First-principles data

With SG4, we obtain for orthorhombic NbZr3N3 in Cmcm a density of states within about 0.4 eV of the Fermi level of 0.468 states/eV per atom.
With HSE06, we obtain for a neutral Al-site vacancy (12-fold site) in tetragonal Al5Ga2Ca2 in P4/mmm (supercell of 36 atoms) a density of states within about 0.4 eV of the Fermi level of 0.279 states/eV per atom.